ordered W0.5Mo0.5Ge2, (110) film, approximately 9 Å thick, with V on the outermost Mo sites | hybrid DFT (HSE06) | calculated Eg 0.0 eV
CaPdSeO6 (P312) | hybrid DFT (HSE06) | calculated Eg 3.6 eV
OsAl, (110) film, approximately 11 Å thick, with Ir on the outermost Os sites | DFT (PBEsol) | calculated Eg 0.0 eV
ordered Sn0.25Ge0.75(110) surface (I-42d), H-passivated thin film, t = 8.3 Å | hybrid DFT (HSE06) | calculated Eg 1.4 eV